Computed values

TaAsP (C2/m), (100) surface, 11.9 Å film by DFT (PBEsol) => avg. NN distance r$_{NN}$ 2.545 Å, film thickness t from the outermost nuclear positions 10.21 Å, separation of the closest pair of atoms 2.434 Å
metallic silver by DFT (PBE) (remark: doubtful) => D(E) averaged from about 0.4 eV below to about 0.4 eV above E$_{F}$ 0.301 states/eV per atom
ordered Ge$_{1.5}$Si$_{1.5}$N$_{4}$ (Imm2, orthorhombic), Sb$_{\mathrm{Ge}}$ center (6-fold site), site fraction 1/6 by SevenNet-0+D3(BJ) (machine-learned potential) => substitutional energy 2.43 eV
rock-salt nickel monohydride, (110) surface plane, 6.5 Å slab by DFT-LDA (remark: doubtful: it includes the strain energy of another functional's geometry) => surface energy γ 2.17 J/m^2
Ti2N2ClBr, neutral Cl-on-Br antisite in a sheet, 24-atom cell, from the pure elements by MACE-MPA-0 (machine-learned potential) => energy of formation -0.40 eV
AlN$_{6}$Sc$_{5}$ (C2/m, monoclinic), (100) surface plane, 14.2 Å slab by PW91 => VBM depth below vacuum 3.20 eV
PdSi (P4/nmm) by DFT-LDA (remark: doubtful: it includes the strain energy of another functional's geometry) => heat of formation -0.56 eV/atom; vs observed: PdSi (Pnma): formation enthalpy = -54 kJ/mol
AlAs$_{2}$In$_{5}$P$_{4}$ (P3m1, trigonal), Sn$_{\mathrm{As}}$ center (next to 4 In), site fraction 1/8 by PET-OMat-S (machine-learned potential) => substitutional energy 1.34 eV